When the reaction Ge-Se + NH3 → Ge-NH2 + H-Se of one molecule with one Ge-Se bond in GeSe in the amorphous state (at one 2.4 Å bond picked as typical, with the attacked Ge bonded to 2 Se and 2 Ge, and the leaving Se to 2 Ge at an angle of 96° to the bond, in the product) is calculated with r2SCAN+rVV10 (remark: a learned potential made the glass; other bonds change too; the attacked bond doesn't fully break), the separation between the Ge under attack and the departing Se is 2.59 Å, the distance of the molecule's nitrogen atom from the attacked germanium atom is 2.19 Å, the distance between the N of the molecule and the transferred H is 2.66 Å and the distance between the leaving-group selenium and the transferring hydrogen is 1.49 Å.